Q: What does r²SCAN on a learned potential's geometries give for a single B atom inserted into amorphous MoN (averaged over structural models) (remark: the chain of hops may not join up in DFT; a learned potential made the glass)?
A: The mean hop length along the easiest endless path is 1.0 Å.

Task: estimate the r²SCAN on a learned potential's geometries result for a single N atom inserted into amorphous Ti<sub>37</sub>Al<sub>27</sub>C<sub>36</sub> (averaged over structural models) (remark: a learned potential made the glass).
Answer: mean hop length along the easiest endless path 1.5 Å

Task: estimate the r²SCAN on a learned potential's geometries result for a single H atom inserted into amorphous Ti<sub>60</sub>Ni<sub>40</sub> (averaged over structural models) (remark: a learned potential made the glass).
Answer: mean hop length along the easiest endless path 1.4 Å

Task: estimate the r²SCAN on a learned potential's geometries result for a single H atom inserted into amorphous TiN (averaged over structural models) (remark: a learned potential made the glass).
Answer: mean hop length along the easiest endless path 1.7 Å

Q: What does r²SCAN on a learned potential's geometries give for a single H atom inserted into amorphous Pd<sub>80</sub>Si<sub>20</sub> (averaged over structural models) (remark: a learned potential made the glass)?
A: The mean hop length along the easiest endless path is 1.5 Å.

Task: estimate the r²SCAN on a learned potential's geometries result for a single O atom inserted into amorphous Ta<sub>50</sub>C<sub>25</sub>N<sub>25</sub> (averaged over structural models) (remark: a learned potential made the glass).
Answer: mean hop length along the easiest endless path 1.4 Å

Q: What does r²SCAN on a learned potential's geometries give for a single N atom inserted into amorphous TaN (averaged over structural models) (remark: exchange with the host's own atoms wasn't searched, and may be easier; a learned potential made the glass)?
A: The mean hop length along the easiest endless path is 1.7 Å.